First-principles data

With r2SCAN+U, we obtain for monoclinic AgMo3O6(PO4)2 (space group No. 11) a shear modulus of 24.5 GPa, a modulus of elasticity of 65.2 GPa, a Poisson's coefficient ν of 0.33, a D_calc of 4.41 g/cm3, a bulk modulus of 57.5 GPa and an elastic anisotropy (universal index) of 6.5. With DFT-r2SCAN, we obtain for monoclinic Hf3Zn2Ga4 (space group No. 12) a shear modulus of 80.4 GPa, a modulus of elasticity of 199 GPa, a Poisson's coefficient ν of 0.24, a D_calc of 10.5 g/cm3, a bulk modulus of 127 GPa and an elastic anisotropy (universal index) of 0.33.